DFT results

1. HfMoCo2Si2 [Pmc21], +1.5% biaxial strain in the (001) plane: DFT-r2SCAN density of states within about 0.4 eV of the Fermi level 0.545 states/eV per atom